Calculated properties

conversion of adsorbed CH3CC and adsorbed oxygen into adsorbed CH2CC and adsorbed OH on Ru(0001)
functional: optB88-vdW//rev-vdW-DF2
remark: the same calculation in rev-vdW-DF2 missed its lab check
activation energy relative to the separately adsorbed reactants: 1.51 eV

H2O* + Cl* → HCl* + OH* on NiAl(110) (Al/Ni termination)
functional: RPBE//rev-vdW-DF2
remark: a lower minimum lies just before the saddle
activation energy relative to the separately adsorbed reactants: 0.64 eV

the reaction CHCHCHC* + O* → CCHCHC* + OH* on Rh(211)
functional: RPBE//rev-vdW-DF2
activation energy relative to the separately adsorbed reactants: 1.33 eV

Al(CH3)3I_ads + MoO2I_ads → Al(CH3)2I_ads + MoO2(CH3)I_ads over Mo(110)
functional: optB88-vdW//rev-vdW-DF2
remark: the same calculation in rev-vdW-DF2 missed its lab check; an adsorbate has partly split; a pose with a barely broken bond is lower; a bond is so stretched that an adsorbate may be little more than its pieces; close to its periodic image, so may depend on the cell's size; the path may rise further; the barrier may be far too high, as the path may not begin at the reactant's lowest pose; only an estimate, as no saddle converged; a reactant or product has no intact minimum
activation energy relative to the separately adsorbed reactants: 0.32 eV

step from cyclo[CH(O)CHCHCHCHCH]* and O* (initial state) to cyclo[CCHCH(O)CHCHCH]* and OH* (final state) on the Ir(211) facet
functional: r²SCAN+rVV10//rev-vdW-DF2
remark: the same calculation in rev-vdW-DF2 missed its lab check
activation energy relative to the separately adsorbed reactants: 1.56 eV

surface reaction Al(N(CH3)2)2(ads) + TaI5(ads) → Al(N(CH3)2)2I(ads) + TaI4(ads) on Al-terminated Al3Ta(110)
functional: optB88-vdW//rev-vdW-DF2
remark: the same calculation in rev-vdW-DF2 missed its lab check; the top lies below the separated reactants or products
activation energy relative to the separately adsorbed reactants: -0.12 eV

the reaction Al(CH3)3* + TiI4* → Al(CH3)3I* + TiI3* on Al-terminated Al3Ti(110)
functional: RPBE//rev-vdW-DF2
remark: close to its periodic image, so may depend on the cell's size; the path may rise further; a much lower path may exist; only an estimate, as no saddle converged
activation energy relative to the separately adsorbed reactants: 1.74 eV